Simulation summary

At the r2SCAN+rVV10 level, the etch step Cl2(g) → Cl (near the surface, with no covalent bond to it) + Cl (on its neighbour Ge), with the surface's Ge-Ge parted (the first reaction of Cl2 near the Ge-Ge back bond of (*Ge)3GeCl) on Ge(111) whose top-layer Ge atoms each carry one Cl (1.25 nm² surface cell) (remark: its electronic state is in doubt) shows a difference in zero-point energy between the transition state and the adsorbed state (TS minus adsorbed) of -0.02 eV, a ΔZPE‡ (separated reactants → TS) of -0.01 eV and a ΔZPE of reaction (separated reactants → product) of 0.00 eV.
According to r2SCAN+rVV10, the reaction Si2H6(g) → Si2H5* + H* (dissociative adsorption; Si2H5 goes to the Si atom and H to the As atom) at the two atoms of one dimer (bare Si and bare As) on clean Si(001)-2×1 (2.36 nm² cell) has a ZPE shift of the forward reaction barrier, from the adsorbed state of -0.12 eV, a difference in zero-point energy between the transition state and the separated reactants of -0.11 eV and a ZPE shift of the initial-state adsorption energy (before reaction) of 0.02 eV.
At the r2SCAN+rVV10 level, the etch step (*Si)(*SiH)2SiH + HF(g) → (*Si)(*SiH)SiHF + *SiH2 (HF breaking the Si-Si chain bond) on slab of Si(110) whose top-layer atoms are each capped with one H (1.25 nm² surface cell) shows a zero-point energy term ΔZPE in the reaction barrier from the adsorbed state of -0.12 eV, a zero-point correction to the barrier measured from the separated reactants of -0.08 eV, a zero-point energy term in the adsorption energy of the pre-reaction complex of 0.04 eV and a ΔZPE of reaction, from isolated reactants to product of 0.04 eV.
According to r2SCAN+rVV10, the reaction PH3(g) → PH2* + H* (dissociative adsorption) at two atoms of one trimer (bare As and bare As) on bare (111)B face of GaAs reconstructed with 2×2 periodicity (1.66 nm² surface cell) has a ZPE shift of the forward reaction barrier, from the adsorbed state of -0.02 eV, a difference in zero-point energy between the transition state and the separated reactants of 0.02 eV, a ZPE shift of the initial-state adsorption energy (before reaction) of 0.04 eV and a ΔZPE of reaction (separated reactants → product) of 0.03 eV.